Computed values

crystal; symmetry; system; method; remark; substitutional energy [eV]
WMoS2Se2; P3m1; P substitutional on S (next to 3 Mo), -1.5% biaxial strain in the (0001) plane, 1/8 doping; PET-OMat-S+D3(BJ) (machine-learned potential); -; 1.50
InAl5N6; P31m; Zn substitutional on Al (site 1 of 2), 1 out of 15; DFT-r2SCAN; -; 4.68
HfSiC2; Cmc21; Ga substituting for Si, under +1.5% of biaxial strain in the (10-10) plane (on the ordered crystal's own axes), 1 in 8; DFT-r2SCAN; doubtful: it includes the strain energy of another functional's geometry; 1.64
RuNiAl4; R-3m; Cu substitutional on Ru, 1 out of 4; AM05; doubtful: it includes the strain energy of another functional's geometry; 0.06
Li2RhGa; F-43m; Au substitutional on Rh, 1 out of 8; PET-OMat-S (machine-learned potential); -; -0.13
Sc2AlN3; Cmc21; Pb substituting for Al, 1 in 6; PET-OMat-S (machine-learned potential); -; 5.77
alpha-silicon nitride; P31c; S substitutional on N (site 2 of 4), 1 out of 16; SevenNet-l3i5 (machine-learned potential); -; 4.09
cadmium aluminate (CdAl2O4); I41/amd; Li substitutional on Cd, 1 out of 4; PET-OMat-S (machine-learned potential); -; -0.51
SnPtS2Se2; Pm; Ga substitutional on Sn, 1 out of 4; PET-MAD-S 1.6 (machine-learned potential); doubtful: it includes the strain energy of another functional's geometry; 0.18
BiSb3S2Te4; Cm; Mg substitutional on Sb (site 3 of 3), 1 out of 9; PBE+D3(BJ); doubtful; -1.75
CdZn2O3; P3m1; In substituting for Cd (site 2 of 2), 1 in 6; TPSS; doubtful: it includes the strain energy of another functional's geometry; -1.33
niobium phosphide (NbP); I41md; Hf substitutional on Nb, 1 out of 18; DFT-PBEsol; -; -0.15